Compound, Symmetry, Method, Remark, ΔE_mix vs. Fm-3m PbF2 and Fm-3m SnF2 [meV/atom]
SnPbF4, "P4/mmm, no. 123", DFT (PBEsol), doubtful: the cell and its end members may not have kept one structure, 0.333